Calculated properties

One impact of a neutral 25 eV Br atom on rearranged form of bare β-Si3N4(0001) (incident along the normal, aimed at a point 0.1 Å from the highest Si atom, on a line that passes 0.10 Å from Si 0.6 Å below the top and 1.66 Å from N at the top, slab at 0 K) was studied in DFT (r2SCAN) (remark: not checked against measurements; one trajectory, not a mean; too near zero to tell its sign), where its lasting energy change (of the relaxed slab holding the Br and whatever left it, at rest, over the untouched slab and the free projectile) equals -0.53 eV.